m-ZrO₂ (111) slab in vacuum (P21/c, 8 cation layers), 4 O per face in a 49 Å² surface unit cell, each replaced with 2 F by r²SCAN+rVV10 (remark: not checked against measurements) -> ⟨d(F–cation)⟩ for surface F bound to 1 cation 1.89 Å, average partial charge (Bader) on surface F attached to 1 cation -0.66 e, ⟨M–F⟩ bond length of 2-coordinated surface F atoms 2.16 Å, ⟨q_Bader⟩ of surface F_2c -0.75 e, ⟨M–F⟩ bond length of 3-coordinated surface F atoms 2.25 Å, ⟨q_Bader⟩ of surface F_3c -0.78 e
a free-standing (100) film of 6 cation layers cut from brookite (Pbca) TiO2, indexed on a 9.2 × 5.4 × 5.1 Å cell, with 1 HF taken up on each face per 28 Å² cell by r²SCAN+rVV10 (remark: not checked against measurements) -> ⟨d(F–cation)⟩ for surface F bound to 1 cation 1.82 Å, average partial charge (Bader) on surface F attached to 1 cation -0.68 e, ⟨M–O⟩ bond length of 2-coordinated surface O atoms 1.82 Å, ⟨q_Bader⟩ of surface O_2c -1.02 e, ⟨M–O⟩ bond length of 3-coordinated surface O atoms 1.94 Å, ⟨q_Bader⟩ of surface O_3c -1.15 e
m-Hf₀.₅Zr₀.₅O₂ (010) slab in vacuum (P21/c, 6 cation layers), alternating Hf/Zr layers, coverage of 2 HF per 27 Å² surface cell on each side by r²SCAN+rVV10 (remark: not checked against measurements) -> ⟨d(F–cation)⟩ for surface F bound to 1 cation 1.98 Å, average partial charge (Bader) on surface F attached to 1 cation -0.74 e, ⟨M–F⟩ bond length of 2-coordinated surface F atoms 2.12 Å, ⟨q_Bader⟩ of surface F_2c -0.76 e, ⟨M–O⟩ bond length of 3-coordinated surface O atoms 2.10 Å, ⟨q_Bader⟩ of surface O_3c -1.30 e
a free-standing (001) film of 2 cation layers cut from monoclinic (P21/c) HfO2, with 2 × (O replaced by 2 F) on each face per 26 Å² cell by r²SCAN+rVV10 (remark: not checked against measurements) -> ⟨d(F–cation)⟩ for surface F bound to 1 cation 1.90 Å, average partial charge (Bader) on surface F attached to 1 cation -0.66 e, ⟨M–F⟩ bond length of 2-coordinated surface F atoms 2.08 Å, ⟨q_Bader⟩ of surface F_2c -0.73 e, ⟨M–O⟩ bond length of 3-coordinated surface O atoms 2.08 Å, ⟨q_Bader⟩ of surface O_3c -1.30 e
free-standing α-Al₂O₃(10-10) slab (corundum, R-3c) with 12 cation layers, indexing cell: 4.8 × 4.8 × 13.0 Å, surface substitution: O → 2 F, count on each face: 3 per 62 Å² cell by r²SCAN+rVV10 (remark: not checked against measurements) -> ⟨d(F–cation)⟩ for surface F bound to 1 cation 1.66 Å, average partial charge (Bader) on surface F attached to 1 cation -0.85 e, ⟨M–F⟩ bond length of 2-coordinated surface F atoms 1.84 Å, ⟨q_Bader⟩ of surface F_2c -0.87 e, ⟨M–O⟩ bond length of 3-coordinated surface O atoms 1.82 Å, ⟨q_Bader⟩ of surface O_3c -1.63 e
free-standing β-Ga₂O₃ (100) slab (C2/m phase) with 6 cation layers, indexed on a 12.2 × 3.0 × 5.8 Å cell, 2×1 cell, with 2 × (O replaced by 2 F) on each face per 35 Å² cell by r²SCAN+rVV10 (remark: not checked against measurements) -> ⟨d(F–cation)⟩ for surface F bound to 1 cation 1.74 Å, average partial charge (Bader) on surface F attached to 1 cation -0.70 e, ⟨M–F⟩ bond length of 2-coordinated surface F atoms 1.92 Å, ⟨q_Bader⟩ of surface F_2c -0.75 e, ⟨M–O⟩ bond length of 3-coordinated surface O atoms 1.85 Å, ⟨q_Bader⟩ of surface O_3c -1.27 e
a free-standing (10-10) film of 6 cation layers cut from wurtzite (P63mc) AlN, 2×1 cell, with 2 HF taken up on each face per 31 Å² cell by r²SCAN+rVV10 (remark: not checked against measurements) -> ⟨d(F–cation)⟩ for surface F bound to 1 cation 1.66 Å, average partial charge (Bader) on surface F attached to 1 cation -0.86 e, ⟨M–N⟩ bond length of 4-coordinated surface N atoms 1.88 Å, ⟨q_Bader⟩ of surface N_4c -2.41 e, mean d(M–NH) for surface NH bonded to 3 cations 1.88 Å, average Bader charge per surface NH group with 3 cation neighbors -1.60 e
free-standing rutile (P42/mnm) SnO₂(100) slab with 6 cation layers, 2×1 supercell, 2 HF adsorbed on each surface per 30 Å² cell by r²SCAN+rVV10 (remark: not checked against measurements) -> ⟨d(F–cation)⟩ for surface F bound to 1 cation 1.96 Å, average partial charge (Bader) on surface F attached to 1 cation -0.75 e, ⟨M–O⟩ bond length of 3-coordinated surface O atoms 2.05 Å, ⟨q_Bader⟩ of surface O_3c -1.30 e, mean d(M–OH) for surface OH bonded to 2 cations 2.08 Å, average Bader charge per surface OH group with 2 cation neighbors -0.60 e
10-cation-layer free-standing (11-20) slab of hexagonal wurtzite GaN (P63mc), HF uptake: 3 per 29 Å² per face by r²SCAN+rVV10 (remark: not checked against measurements; some molecules are loosely bound and turn easily; sensitive to the arrangement of H) -> mean bond length of F bound to 1 cation (at the face with the higher vacuum level) 1.81 Å, mean Bader charge of F bound to 1 cation (at the face with the higher vacuum level) -0.75 e, mean Bader charge of FH bound to no cations (at the face with the higher vacuum level) -0.02 e, mean bond distance of NH bridging 3 cations on the side with the higher vacuum level 1.94 Å, mean QTAIM charge of NH bonded to 3 cations at the surface with the higher vacuum energy level -1.03 e